First-principles data

According to LAK with a full core hole on r2SCAN geometries, an O atom (neighbours Ga at 1.87 Å (which has 4 O), Ga at 1.91 Å (5 O), Zn at 2.15 Å (4 O), Zn at 2.24 Å (3 O); 3.17 Å from the defect) at an O vacancy (charge 0; the missing O was bonded to 1 Ga and 3 Zn; nearest metals Ga at 1.6 Å, Zn at 1.8 Å, Zn at 1.8 Å, Zn at 3.1 Å and Ga at 3.4 Å) in a-InGaZnO4 (cooling rate 3 K/ps) (1 eV broadening, energies calibrated against the measured ZnO peak) (remark: not checked against measurements; a learned potential made the glass) has an absolute height of the 1st of 3 peaks in the oxygen K-edge absorption spectrum of 1.36 Mb, an O K-edge absorption cross section at the 2nd of 3 peaks of 0.99 Mb and an absolute height of the 3rd of 3 oxygen K-edge absorption peaks of 0.34 Mb.

According to r2SCAN with a full core hole, an O atom (neighbours Ga at 1.90 Å (which has 3 O), Ga at 2.14 Å (4 O), In at 2.19 Å (6 O), In at 2.37 Å (6 O); 2.61 Å from the defect) at an O vacancy (charge 0; the missing O was bonded to 1 In and 2 Ga; nearest metals Ga at 1.6 Å, Ga at 1.9 Å, In at 2.0 Å, Ga at 3.2 Å and In at 3.2 Å) in amorphous indium-gallium oxide (3:1 In:Ga) (1 eV broadening, energies calibrated against the measured ZnO peak) (remark: not checked against measurements; a learned potential made the glass) has an absolute height of the 1st of 2 peaks in the oxygen K-edge absorption spectrum of 0.87 Mb and an O K-edge absorption cross section at the 2nd of 2 peaks of 0.83 Mb.

At the r2SCAN with half a core hole level, an O atom (neighbours Ga at 1.79 Å (which has 4 O), Ga at 1.82 Å (4 O), Zn at 2.34 Å (5 O)) in amorphous In-Ga-Zn oxide (In:Ga:Zn = 1:3:6) (defect-free, quenched sample 2, 1 eV broadening, energy scale calibrated to ZnO's measured peak) (remark: not checked against measurements; a learned potential made the glass) shows an absolute height of the 1st of 3 peaks in the oxygen K-edge absorption spectrum of 1.02 Mb, an O K-edge absorption cross section at the 2nd of 3 peaks of 0.80 Mb and an absolute height of the 3rd of 3 oxygen K-edge absorption peaks of 0.53 Mb.

According to r2SCAN with a full core hole, an O atom (of a hydroxyl; neighbours Zn at 2.03 Å (which has 4 O), Zn at 2.04 Å (4 O), Zn at 2.09 Å (4 O); H at 1.003 Å; 1.0 Å from the defect) at interstitial H (charge +1; as a hydroxyl; nearest metals Zn at 2.3 Å, Zn at 2.4 Å, Zn at 2.4 Å, Zn at 2.6 Å and Zn at 2.6 Å) in amorphous In-Zn oxide (In:Zn = 1:3) (1 eV broadening, energy scale calibrated to ZnO's measured peak) (remark: not checked against measurements; a learned potential made the glass) has a cross-section at the top of the only O K-edge NEXAFS peak of 1.42 Mb.

According to r2SCAN with a full core hole, an O atom (neighbours Ga at 1.83 Å (which has 5 O), In at 2.09 Å (6 O), In at 2.18 Å (5 O)) in a-InGaZnO (In:Ga:Zn = 4:1:1) (defect-free, melt-quenched sample 3, broadened by 1 eV, energy scale aligned to the experimental peak of ZnO) (remark: not checked against measurements; a learned potential made the glass) has an absolute height of the 1st of 3 peaks in the oxygen K-edge absorption spectrum of 0.84 Mb, an O K-edge absorption cross section at the 2nd of 3 peaks of 1.01 Mb and an absolute height of the 3rd of 3 oxygen K-edge absorption peaks of 0.32 Mb.

At the LAK with a full core hole on r2SCAN geometries level, an O atom (neighbours Zn at 1.91 Å (which has 4 O), In at 2.14 Å (5 O), In at 2.21 Å (6 O), Zn at 2.24 Å (5 O)) in a-InGaZnO (In:Ga:Zn = 2:1:2) (defect-free, melt-quenched sample 2, broadened by 1 eV, energy scale aligned to the experimental peak of ZnO) (remark: not checked against measurements; a learned potential made the glass) shows an absolute height of the 1st of 3 peaks in the oxygen K-edge absorption spectrum of 1.01 Mb, an O K-edge absorption cross section at the 2nd of 3 peaks of 0.70 Mb and an absolute height of the 3rd of 3 oxygen K-edge absorption peaks of 0.63 Mb.

According to LAK with a full core hole on r2SCAN geometries, an O atom (neighbours Ga at 1.84 Å (which has 4 O), Zn at 1.96 Å (4 O), In at 2.16 Å (6 O)) in amorphous In-Ga-Zn oxide (In:Ga:Zn = 3:1:2) (defect-free, quenched sample 1, rearranged to a lower form, 1 eV broadening, energy scale calibrated to ZnO's measured peak) (remark: not checked against measurements; a learned potential made the glass) has an absolute height of the 1st of 3 peaks in the oxygen K-edge absorption spectrum of 0.74 Mb, an O K-edge absorption cross section at the 2nd of 3 peaks of 1.01 Mb and an absolute height of the 3rd of 3 oxygen K-edge absorption peaks of 0.38 Mb.

According to LAK with a full core hole on r2SCAN geometries, an O atom (of a hydroxyl; neighbours Zn at 1.98 Å (which has 4 O), Zn at 2.05 Å (4 O), Zn at 2.06 Å (4 O); H at 0.989 Å; 0.99 Å from the defect) at interstitial H (charge +1; as a hydroxyl; nearest metals Zn at 2.3 Å, Zn at 2.4 Å, Zn at 2.8 Å, In at 2.9 Å and Zn at 2.9 Å) in a-InGaZnO (In:Ga:Zn = 4:2:3) (1 eV broadening, energies calibrated against the measured ZnO peak) (remark: not checked against measurements; a learned potential made the glass) has an absolute height of the 1st of 3 peaks in the oxygen K-edge absorption spectrum of 1.05 Mb, an O K-edge absorption cross section at the 2nd of 3 peaks of 1.44 Mb and an absolute height of the 3rd of 3 oxygen K-edge absorption peaks of 0.48 Mb.